* Be2Si2As3P (space group C2): AMSET without the carriers' screening of phonons (r2SCAN's bands fitted to HSE06's, with spin-orbit coupling) hole mobility at p = 10¹⁹ cm⁻³ and 600 K (AMSET) 80 cm²/(V s)